Calculated properties

Calculations on the 14 Zn atoms in non-crystalline In–Ga–Zn oxide with [In]:[Ga]:[Zn] = 3:1:1 (quenched structure 7, no defects) with r2SCAN (remark: not checked against measurements; a learned potential made the glass) yield a σ of the initial-state Zn 1s CLS over atoms of 0.33 eV, a lowest Zn 1s core-electron binding energy (CEBE) shift from the site average in the initial-state picture of -0.48 eV and a highest initial-state Zn 1s binding energy minus the mean for the same atoms of 0.53 eV.